DFT results

1. Na2HgF5 (P4/mmm, No. 123): PET-MAD-S 1.6 (machine-learned potential) frequency of the lowest Γ-point optical mode (negative values denote imaginary frequencies) -135.8 cm⁻¹
2. B5AlP4As2 (P3m1): HSE06 (remark: doubtful) calculated direct gap Eg,dir 2.105 eV
3. CoIrPt8 (P4/m, No. 83): HSEsol electronic DOS in a window of about ±0.4 eV centered on the Fermi energy 0.734 states/eV per atom, spin polarisation in the vicinity of the Fermi level -12.44 %, highest spin magnetic moment among all atomic sites 2.493 Bohr magnetons
4. AgAl4 (R-3m, No. 166), at the lattice parameters of CoAl4: HSE06 frequency of the lowest Γ-point optical mode (negative values denote imaginary frequencies) 95.89 cm⁻¹